α-quartz SiO2(0001) with 9.7 F per nm², etch step (*O)SiF3 + Cl(g) → *O• + SiClF3(g) (Cl• breaking the last Si-O back bond, from the Si side; once the site has reacted with 1 HF), 1.44 nm² cell by RPBE//r2SCAN+rVV10 (remark: not checked against measurements) -> desorption energy of the gaseous product -0.25 eV
Si(100)-(2×1), with one H on each dimer atom, reaction Si-H* + AlH3(NMe3) → Si-AlH2(NMe3)* + H2 (ligand exchange on a hydrogen-ended surface), 1.18 nm² cell by RPBE//r2SCAN+rVV10 (remark: not checked against measurements; includes a rearrangement after desorption) -> desorption energy of the gaseous product -0.22 eV